With HSE06, we obtain for the As jump across Si(II)-O-Si(III) bridge no. 30 (bond angle 171°) of a rough SiO$_{2}$/Si(001) interface at a strain of +6.0% a site energy difference (final site minus initial site) of 0.000 eV and an E$_{mig}$ of 1.84 eV.